Ga2Te2S (Imm2) was studied in r2SCAN+rVV10, where its modulus of rigidity equals 20 GPa and its E equals 50 GPa.